We ran harmonic transition-state theory on RPBE//rev-vdW-DF2 on the formation of Al(N(CH₃)₂)2* and N(CH₃)₂* from Al(N(CH₃)₂)3* on the CoAl(110) slab with both Al and Co in the terminating layer (remark: the program warned about an electronic state; the barrier may be far too high, as the path may not begin at the reactant's lowest pose) and found that its log₁₀ of the forward rate constant kf (s⁻¹) at 200 °C is 5.1, its log₁₀ of the forward rate constant kf (s⁻¹) at 300 °C is 6.3, its log₁₀ of the forward rate constant kf (s⁻¹) at 400 °C is 7.1, its log10 of the reverse rate constant in s⁻¹ at 300 °C, per site at unit coverages is 6.7 and its log10 of the probability of reaction per surface impingement from the gas at 300 °C is -7.2. We ran harmonic transition-state theory on rev-vdW-DF2 on the reaction Ru(EtCp)(dmpd)* → Ru(CH3C(CH)CHC(CH2)CH3)(EtCp)* + H* on Ru(0001) precovered with 7.5 O per nm² (1.59 nm² cell, dmpd: 2,4-dimethylpentadienyl) (remark: this method missed its lab check on clean surfaces' barriers; may be too fast, as any rise to the separated fragments isn't counted) and found that its log₁₀ of the forward rate constant kf (s⁻¹) at 200 °C is 8.6, its log₁₀ of the forward rate constant kf (s⁻¹) at 300 °C is 9.4 and its log₁₀ of the forward rate constant kf (s⁻¹) at 400 °C is 10.0. When CH₂CHC* → CHCHC* + H* on Mo(110) is calculated with harmonic transition-state theory on optB88-vdW//rev-vdW-DF2 (remark: the same calculation in rev-vdW-DF2 missed its lab check on barriers), the log₁₀ of the forward rate constant kf (s⁻¹) at 200 °C is 9.5, the log₁₀ of the forward rate constant kf (s⁻¹) at 300 °C is 10.2, the log₁₀ of the forward rate constant kf (s⁻¹) at 400 °C is 10.7 and the log10 of the reverse rate constant in s⁻¹ at 300 °C, per site at unit coverages is 5.3. When the reaction SiIN(CH3)2* → N(CH3)2* + SiI* on Si-terminated C49-TiSi2(021) (axes a < c < b) is calculated with harmonic transition-state theory on rev-vdW-DF2 (remark: this method missed its lab check on barriers), the log₁₀ of the forward rate constant kf (s⁻¹) at 200 °C is 10.7, the log₁₀ of the forward rate constant kf (s⁻¹) at 300 °C is 11.1, the log₁₀ of the forward rate constant kf (s⁻¹) at 400 °C is 11.5 and the log10 of the reverse rate constant in s⁻¹ at 300 °C, per site at unit coverages is 7.3.